Computed values

BEEF-vdW run on Pd2NiTe2(110) surface [Ibam], 10.9 Å film finished: work function = 4.78 eV